DFT results

r2SCAN+rVV10 run on α-cristobalite SiO2(101) with 4.9 single silanols per nm², band of the antisymmetric C-H stretch of CH3 bonded to O (6 modes per cell) at the reacting site after the step O-H* + Si(nPr)(OMe)3 → O-Si(OMe)3* + C3H8, 1.6 nm² cell (remark: such values missed their lab check in r2SCAN+rVV10; the product may have lower forms) finished: harmonic vibrational frequency (intensity-weighted average) = 3109 cm^-1, ν_anh (Morse estimate) = 2979 cm^-1, harmonic freq. (deuterated, H → D) = 2307 cm^-1